Computed values

With r2SCAN meta-GGA, we obtain for Pb3CuRu4O14 (R-3m) a ΔHf of -1.15 eV per atom.
Calculations on La6UO12 (R-3) with r2SCAN meta-GGA yield a ΔHf of -3.73 eV per atom.